{"formula": "amorphous mixed oxide of indium, gallium and zinc in the atomic proportions 4:2:3", "case": "O atom (bonded to 1 Ga and 2 Zn; 2.65 Å from the defect) at interstitial H (charge +1; as a hydroxyl; nearest metals Zn at 2.4 Å, Zn at 2.5 Å, Ga at 2.6 Å, In at 2.7 Å and In at 2.8 Å)", "xc": "LAK on r2SCAN geometries", "remark": "such values missed their lab check; a learned potential made the glass", "¹⁷O quadrupole coupling C_Q (eQV_zz/h) [MHz]": 4.05}